We ran r2SCAN meta-GGA on a vacancy on Ge's site in zinc-blende GeSi (F$\bar{4}$3m, #216) (ordered model, charge +2) (remark: a lower structure may have been missed; this charge state may not be the stable one) and found that its distance from the vacant site to Si (the 4 nearest Si) is 2.35 Å.